Calculated properties

formula & space group & theory & remark & result & experiment \\
\hline
PtCu$_5$ & P-3m1 & EAM (force field) & - & elastic stiffness constant C$_{44}$ 37.61 GPa; Voigt-Reuss-Hill Poisson ratio ν$_{VRH}$ 0.364 & - \\
alpha-magnesium metal & - & PET-OMAD-S (machine-learned potential) & - & elastic stiffness constant C$_{44}$ 18.27 GPa; Voigt-Reuss-Hill Poisson ratio ν$_{VRH}$ 0.266; v$_L$ (polycrystal) 5.853 km s⁻¹; S-wave velocity of the polycrystalline material 3.303 km s⁻¹; Debye temperature from elastic constants 388.0 K & C44 16.6 GPa (hexagonal, single crystal, 293 K, isothermal), Poisson's ratio 0.291, longitudinal speed of sound 5.77 km/s (drawn, annealed), transverse speed of sound 3.1 km/s (293 K), Debye temperature 400 K (hcp) \\
WSiC$_2$ & P3m1 & PET-OMat-S (machine-learned potential) & - & elastic stiffness constant C$_{44}$ 64.14 GPa & - \\
Ca$_3$Ag$_3$P$_2$As & P-62m & DFT (PBEsol) & doubtful & elastic stiffness constant C$_{44}$ 50.18 GPa; Voigt-Reuss-Hill Poisson ratio ν$_{VRH}$ 0.247; v$_L$ (polycrystal) 5.008 km s⁻¹; S-wave velocity of the polycrystalline material 2.903 km s⁻¹; Debye temperature from elastic constants 355.4 K & - \\
TaSiC$_2$ & R3m & PET-OMat-S (machine-learned potential) & - & elastic stiffness constant C$_{44}$ 54.26 GPa & - \\
In$_2$CTe & R3m & PET-OMat-S (machine-learned potential) & - & elastic stiffness constant C$_{44}$ 7.60 GPa; Voigt-Reuss-Hill Poisson ratio ν$_{VRH}$ 0.314; v$_L$ (polycrystal) 3.394 km s⁻¹; S-wave velocity of the polycrystalline material 1.766 km s⁻¹; Debye temperature from elastic constants 199.6 K & - \\
Y3CdGaS7 & P63 & PET-MAD-S 1.6 (machine-learned potential) & - & elastic stiffness constant C$_{44}$ 37.72 GPa; highest phonon frequency at q = 0 for the cell used in the calculation 373.7 1/cm; Voigt-Reuss-Hill Poisson ratio ν$_{VRH}$ 0.250; v$_L$ (polycrystal) 4.832 km s⁻¹; S-wave velocity of the polycrystalline material 2.789 km s⁻¹; Debye temperature from elastic constants 332.2 K & - \\
Al$_3$N$_2$P & P3m1 & SevenNet-0 (machine-learned potential) & - & elastic stiffness constant C$_{44}$ 43.12 GPa; Voigt-Reuss-Hill Poisson ratio ν$_{VRH}$ 0.323; Vickers hardness H$_V$ from an empirical formula 7.687 GPa & - \\